- BeZnTe2(11-20) (space group P3m1), 6.2 Å thick layer: r2SCAN IP 5.8 eV
- Mg2Cd3Se2Te3(010) (space group Cm), 6.7 Å thick layer: r2SCAN IP 5.8 eV
- RhTeCl (space group C2/m), sheet, 1 layer: TASK IP 5.6 eV
- ScBi2SbTe6 (space group Pm), sheet, 2 layers: HISS (remark: doubtful) IP 5.8 eV
- ULa2O6 (space group P-3m1), (11-20) surface, 7.8 Å film: HSE06 IP 5.4 eV
- MgPSe3, two-dimensional crystal: r2SCAN IP 6.3 eV
- La2WN4(001) (space group Fddd), 16.4 Å thick layer: BEEF-vdW IP 5.2 eV
- K2CuCoH6, slab model of the (11-20) surface, ~11 Å thick, indexed on the ordered crystal's axes, outermost H replaced by Br: HISS IP 6.9 eV
- MgBiS2Br(100) (space group C2/m), 18.9 Å thick layer: vdW-DF-C09 IP 5.3 eV
- AgNbSe3(100) (space group Cmcm), 6.9 Å thick layer: HISS (remark: doubtful: this k-mesh is coarse for a metal) IP 6.1 eV
- VNbO4(010) (space group Pbcn), 11.5 Å thick layer: HSE06 IP 5.7 eV
- Cd4HgSeTe4(100) (space group Imm2), 6.8 Å thick layer: r2SCAN IP 5.5 eV